Computed values

According to rev-vdW-DF2//r²SCAN+rVV10, the reaction O-AlMeCl* + O3 → O-AlCl(CH2-OOOH)* (oxidant's insertion; following O-H* + AlMe2Cl → O-AlMeCl* + CH4; the grafted Al is bonded to one O and one OH of the surface) on SiO2(101) surface (α-cristobalite) bearing 4.9 OH/nm² as single silanols (1.63 nm² slab cell) (remark: not checked against measurements) has an adsorption energy before reaction (negative if bound) of -0.34 eV, a reaction energy (from the separated reactants to the product) of -1.91 eV and a reaction energy (from the separated reactants to the product, at the best site found) of -2.10 eV. According to rev-vdW-DF2//r²SCAN+rVV10, the etch step Cl2(g) → Cl (on a further Ge) + Cl (on the site's own Ge), with the surface's Ge-Ge and Ge-Ge parted, and Ge-H formed (the first reaction of Cl2 near the Ge-Ge chain bond of (*Ge)(*GeH)2GeH) on slab of Ge(110) whose top-layer atoms are each capped with one H (periodic slab with a lateral area of 1.36 nm²) (remark: not checked against measurements) has an adsorption energy before reaction (negative if bound) of -0.25 eV and a reaction energy (from the separated reactants to the product) of -1.40 eV. According to r²SCAN+rVV10, the etch step (*Si)(*SiH)Si(OH)2 + HF(g) → (*Si)SiF(OH)2 + *SiH2 (HF breaking the Si-Si chain bond; once the site has reacted with 1 H2O) on slab of Si(110) whose top-layer atoms are each capped with one H (periodic slab with a lateral area of 1.25 nm²) (remark: not checked against measurements) has an adsorption energy before reaction (negative if bound) of -0.57 eV, a reaction energy (from the separated reactants to the product) of -0.65 eV and a reaction energy (from the separated reactants to the product, at the best site found) of -0.91 eV.